Simulation summary

When Ge10SnSi3C2 (space group Cm) is calculated with PET-MAD-S 1.6 (machine-learned potential), the bulk modulus B is 85 GPa.
We ran sX-LDA on the PbSn2S3(11-20) surface (space group P-3m1) (4.1 Å film) and found that its theoretical Eg (direct) is 1.855 eV.
We ran r2SCAN+SOC on a Si atom occupying a Bi lattice site (Si_Bi) in BaBi3 (space group Pm-3m) (1 in 24) (remark: doubtful) and found that its density of states N(E) averaged over approximately EF ± 0.4 eV is 0.632 states/eV per atom.
We ran PBEsol on RbKN4 (space group C2/m) and found that its theoretical Eg is 0.0 eV.
When the (100) surface of La2NBi (space group P4/nmm) (4.8 Å film) is calculated with PBEsol, the electron affinity (EA) is 2.4 eV.
When the (010) surface of ZrGe (zirconium monogermanide) (space group Cmcm) (20.1 Å film) is calculated with r2SCAN+SOC (remark: doubtful: it includes the strain energy of another functional's geometry), the γ_surf is 1.5 J/m^2.
When the (110) surface of Fr2Ni3S4 (space group Fmmm) (7.6 Å film) is calculated with r2SCAN, the net spin moment is 0.1 μB/atom.
When IrCu (space group P4/nmm) is calculated with PET-OMat-S (machine-learned potential), the ΔHf is 0.1 eV atom⁻¹.
When the (100) surface of Ni3Ge (space group I4/mmm) (7.2 Å film) is calculated with WC, the theoretical Eg is 0.0 eV.
When a neutral vacancy on the C sublattice (V_C) (site 2 of 2) in Ti5NbC2N4 (space group P3m1) (48-atom cell) is calculated with r2SCAN+D3(BJ)-ATM (remark: doubtful: the cells may differ in a second way, such as a distortion that only some of them made, so their differences needn't come from the stated change), the density of states N(E) averaged over approximately EF ± 0.4 eV is 0.349 states/eV per atom.
We ran r2SCAN on a Bi atom occupying a Zn lattice site (Bi_Zn) (site 4 of 4) in ordered Mg0.5Zn0.5S0.875Se0.125 (space group P3m1) (1 in 12) and found that its net spin magnetization integrated over the cell is 1 μB and its largest local magnetic moment (spin contribution) is 0.324 μB.
When an Er atom occupying a Mg lattice site (Er_Mg) in LiNbO3-type magnesium titanate (space group R3c) (1 in 8) is calculated with PBEsol, the unit cell dimension a is 5.124 Å, the lattice parameter c is 13.67 Å, the doped-site bond distance d_avg, averaged over the 6 nearest neighbours is 2.260 Å and the per-atom volume change ΔV/V0 is 1.994 %.
When neutral antisite Ga on the As sublattice (Ga_As) (site 1 of 3) in Ga7AlN5As3 (space group Cm) (32-atom cell, from the pure elements) is calculated with LDA (remark: doubtful: it includes the strain energy of another functional's geometry), the defect formation energy is 1.0 eV.
We ran r2SCAN on a Cd atom occupying a Zn lattice site (Cd_Zn) in ZnIn3AsTe4 (space group P1) (1 in 4) and found that its substitution energy E_sub is 0.0 eV.
When a neutral vacancy on the Al sublattice (V_Al) (site 2 of 3) in Rh4PtAl5 (space group P4/mmm) (40-atom cell, from the pure elements) is calculated with MACE-MPA-0 (machine-learned potential), the defect formation energy is 1.7 eV.
We ran HSE06 on an As atom occupying a Sb lattice site (As_Sb) (site 1 of 3) in Sr2Ni3AuSb4 (space group C222) (1 in 12) and found that its density of states N(E) averaged over approximately EF ± 0.4 eV is 0.375 states/eV per atom.
When ordered Mg0.25Cd0.5Zn0.25Te0.75S0.25 (space group Cm) is calculated with PBEsol, the ΔHf is -0.5 eV atom⁻¹.
We ran HSE06 on the (010) surface of MgGa2GeO6 (space group C2/c) (10.4 Å film) and found that its average nearest-neighbour interatomic distance is 1.809 Å, its geometric slab thickness excluding atomic radii is 10.37 Å and its closest atom–atom distance is 1.681 Å.
We ran HSE06+D3(BJ) on a neutral W vacancy in WSSe (space group Pnma) (24-atom cell) (remark: doubtful: the k-mesh, or the interpolation on it, may be too coarse) and found that its theoretical electronic gap between occupied and empty levels is 0.000 eV.
When TaMo3CN3 (space group P3m1) is calculated with r2SCAN, the unit cell dimension a is 2.883 Å and the lattice parameter c is 11.48 Å.
We ran r2SCAN on Ag2Cu5 (space group I4/mmm) and found that its density of states N(E) averaged over approximately EF ± 0.2 eV is 0.283 states/eV per atom.
We ran r2SCAN on CaLaPd4Ga2 (space group P-6m2) and found that its ΔHf is -0.8 eV atom⁻¹.
When Zr4TaC4 (space group I4/m) is calculated with PBEsol (remark: without LO-TO splitting), the highest Γ-point phonon frequency is 651 cm⁻¹.
When In2Al3P2As3 (space group Imm2) is calculated with r2SCAN, the theoretical width of the largest electronic gap close to EF is 1.460 eV and the theoretical electronic gap between occupied and empty levels is 1.460 eV.
We ran r2SCAN on the Hf3Si2(100) surface (space group P4/mbm) (14.0 Å film) and found that its average nearest-neighbour interatomic distance is 2.612 Å, its geometric slab thickness excluding atomic radii is 12.66 Å and its closest atom–atom distance is 2.411 Å.
When the (100) surface of VCr7 (space group I4/mmm) (6.0 Å film) is calculated with r2SCAN, the density of states N(E) averaged over approximately EF ± 0.2 eV is 1.071 states/eV per atom.
When Se substituting for Br in YClBr2 (space group C2/m) (1 in 16) is calculated with r2SCAN+D3(BJ), the substitution energy E_sub is 2.6 eV.
We ran PBEsol on the (11-20) surface of Y2TeS (space group P63/mmc) (4.0 Å film) and found that its vacuum work function is 3.6 eV.
When Fr2CuF5 (space group P4/mmm) is calculated with PBEsol (remark: doubtful), the bulk modulus B is 24 GPa.
We ran PET-OMat-S (machine-learned potential) on Zr4Ti4Cu3Ag (space group I4mm) and found that its volume is 18 Å³/atom.
When LaYCo2 (space group Amm2) is calculated with PBEsol+DMFT, the largest paramagnetic-state d-shell local moment at long times is 0.255 μB and the highest instantaneous on-site magnetic moment of the d electrons is 1.461 μB.
When Au substituting for Ge in orthorhombic Cu2GeSe3 (space group Imm2) (1 in 5) is calculated with GAM, the density of states N(E) averaged over approximately EF ± 0.4 eV is 0.332 states/eV per atom.